DFT results

| formula | symmetry | case | theory | remark | isotropic ¹⁰³Rh hyperfine coupling a [MHz] | axial ¹⁰³Rh hyperfine coupling b (A∥ = a + 2b) [MHz] |
|---|---|---|---|---|---|---|
| β-silicon nitride | - | Rh in an interstitial position (Rhᵢ), charge +2, spin 1/2, about Ci symmetry, nucleus: Rh with 6 N at 2.29 to 2.49 Å, part of the defect and with the most spin | r²SCAN on HSE06 geometries | transition-metal guests' couplings missed their lab check; the orbital term is left out, and may be large | 58.8 | -17.8 |
| 4H-silicon carbide | P6₃mc | Rh at the Si position (RhSi), 4H polytype, charge -2, spin 3/2, on the hexagonal site of Si, about C3v symmetry, nucleus: Rh with 4 C at 2.07 to 2.09 Å, part of the defect and with the most spin | PBEsol on HSE06 geometries | transition-metal guests' couplings missed their lab check; the orbital term is left out, and may be large | 8.29 | 0.29 |